Calculated properties

NaRhS2 [R3m, no. 160] / HSE06 / calculated smallest direct band-gap energy Eg,dir 2.14 eV
Hg3RhSe2F5 [Cm, no. 8] / HSE06 / calculated smallest direct band-gap energy Eg,dir 2.66 eV